Within DFT (r2SCAN), gallium aluminum phosphide (GaAlP2) in No. 8 is found to have a V/N of 20 Å^3/atom. Within DFT (PBE), LiSbSe2 in No. 11 is found to have a mass density of 4.802 g/cc, an average nearest-neighbor distance ⟨dNN⟩ of 2.659 Å, a unit-cell edge length a of 5.810 Å, a b of 5.748 Å, a unit-cell parameter c of 5.941 Å and an interaxial angle β in the conventional cell of 92.30 degrees. Within DFT (r2SCAN), intermetallic HfZr5Au2Ag in No. 42 is found to have a DOS within ~0.2 eV of EF of 0.475 states/eV per atom. Within DFT (PBE), a sheet of W4Te5Se3 (remark: doubtful: it includes the strain energy of another functional's geometry) is found to have a formation energy per atom of -0.2 eV per atom. Cd2SSe in P-4m2 was studied in DFT (PBE), where its theoretical widest gap in the density of states around EF equals 0.802 eV and its theoretical ε(lowest unoccupied) − ε(highest occupied) equals 0.802 eV. A (11-20)-oriented surface of Mg3SSe2 in No. 156 (thickness t = 6.2 Å) was studied in DFT (LDA), where its electron affinity equals 3.6 eV. Ge substituting for Al (Ge(Al)) in sodium aluminum silicide (NaAlSi) in No. 129 (1/8 substitution) was studied in DFT (PBE) (remark: doubtful: it includes the strain energy of another functional's geometry), where its energy of substitution equals 0.7 eV. magnesium cadmium zinc telluride (MgCdZnTe3) in No. 186 was studied in DFT (PBEsol) (remark: without LO-TO splitting), where its top zone-centre optical mode equals 281 cm^-1. Within GFN1-xTB (tight binding), Ga3Al3AsP5 in No. 8 is found to have a Voigt–Reuss–Hill shear modulus of 36.09 GPa, a Young's modulus (Voigt–Reuss–Hill average) of 91.25 GPa, a highest Γ-point phonon frequency of the simulation cell of 395.0 cm^-1 and an AlGaAs2–AlGaP2 mixing energy (Cm endmembers as reference) of -11.36 meV/atom. B substituting for C (B(C)) (next to 4 Si) in GeSi2C2Sn in No. 156 (1/8 substitution) was studied in LAK (remark: doubtful: it includes the strain energy of another functional's geometry), where its energy of substitution equals -0.9 eV. Within DFT (PBEsol), a (311)-oriented surface of Ni (thickness t = 9.4 Å) is found to have a net spin moment of 0.7 μ_B/atom. intermetallic AgCuNiSn in No. 216 was studied in DFT (PBE), where its DOS within ~0.2 eV of EF equals 0.387 states/eV per atom and its avg. Fermi velocity vF equals 8.515 10⁵ m/s. A (11-20)-oriented surface of yttrium silver fluoride (YAgF4) in No. 166 (thickness t = 4.0 Å) was studied in DFT (LDA), where its electron affinity equals 4.1 eV. A sheet of CdBiO2Cl in P21/m (1 layer) was studied in PET-MAD-S 1.6+D3(BJ) (machine-learned potential), where its energy of cleavage equals 1.0 J/m². The neutral Hf vacancy (V(Hf)) in hafnium tantalum carbide (HfTa3C4) in No. 166 (simulation box of 32 atoms) was studied in DFT (PBE), where its average outward movement of the atoms coordinating the defect site equals 0.056 Å and its maximum host-atom displacement equals 0.074 Å. Al4In4AsN7 in No. 156 was studied in PET-OMat-S (machine-learned potential), where its Voigt–Reuss–Hill shear modulus equals 55.11 GPa, its Young's modulus (Voigt–Reuss–Hill average) equals 144.1 GPa, its elastic tensor component C11 equals 199.9 GPa, its elastic tensor component C12 equals 85.85 GPa, its elastic tensor component C13 equals 77.14 GPa and its elastic tensor component C33 equals 243.9 GPa.